First-principles data

| Crystal | Case | Method | Remark | Apparent barrier (transition state vs. separated reactants) [eV] | Surface reaction barrier starting from the adsorbed state [eV] | ΔE_TS = E_TS(with inhibitor) − E_TS(without inhibitor), best site on each surface [eV] |
|---|---|---|---|---|---|---|
| bare TiN(100) slab | reaction Mo(CO)6 → Mo(CO)5* + CO* at a full inhibitor layer of butanal (bound by butanal → C4H7O* + ½ H2; 5.6 per nm²), supercell area of 1.78 nm² | r²SCAN+rVV10 | not checked against measurements; from a constrained structure, not a true saddle | 1.50 | 2.06 | 2.59 |